Calculated properties

Crystal	Space group	Theory	ε′(633 nm)	Imaginary permittivity ε″ at 633 nm
Sr5In4	C2/m	r2SCAN	-4.5	13
Ba2Pd3	Cmce	r2SCAN	6.3	13
ThCr2Si2-type SmNi₂As₂	-	r2SCAN	-1.1	16
Y$_{4}$PdPt$_{3}$	Pm	r2SCAN	0.99	13
LaCu$_{4}$Ga$_{6}$	P-6m2	r2SCAN	-17	28
Ni$_{2}$Al$_{5}$	C2/c	r2SCAN	-0.77	36
Au$_{2}$SnBi	Pmmn	r2SCAN+rVV10	-21	20
Y$_{3}$Zn$_{9}$Ge$_{2}$	Immm	r2SCAN	-0.92	23
Mg$_{2}$PdIn	P4/mmm	r2SCAN	-24	15
Ta$_{2}$PdAl$_{3}$	P6$_{3}$/mmc	r2SCAN	3.6	20
TiSnBi	Fddd	r2SCAN	1.1	26
Hf$_{2}$TaNi$_{9}$	P4/mmm	r2SCAN	23	40